Computed values

HSE12s run on W2MoS4Te2 (space group Cm) finished: calculated lowest direct bandgap = 1.831 eV
PBEsol run on Mg5Pt2 (space group C2/c, monoclinic) finished: electronic density of states near the Fermi level (within about 0.4 eV) = 0.373 states/eV per atom, G_VRH = 22.63 GPa, Young's modulus (Voigt–Reuss–Hill average) = 60.80 GPa, Poisson's ratio from the Hill-averaged bulk and shear moduli = 0.344, vL (polycrystal) = 3.832 km/s, polycrystalline transverse sound velocity = 1.870 km/s